With ωB97M-V/SMD//B3LYP-D4 with 12 explicit outer waters, we obtain for the substitution of C₄H₄NO₂⁻ for H₂O in aqueous [Ru(H₂O)₆]³⁺ to form [Ru(C₄H₄NO₂)(H₂O)₅]²⁺ (ligand, in any protonation state: succinimidate) (remark: this method missed its lab check; the method's mean absolute error on like measurements is 1.8 log units; a structure keeps a stray imaginary mode) a log K for binding at 25 °C of 14.3 and a standard molar Gibbs energy of reaction at 25 °C of -81.5 kJ mol⁻¹.